Within r2SCAN+D4, Zn3Te2I2 [Pmc21] (remark: or more) is found to have a hole mass in the heaviest direction of 50 mₑ.
Within DFT-r2SCAN, HoTiB4 [P6/mmm] is found to have an energy of formation of -0.88 eV per atom.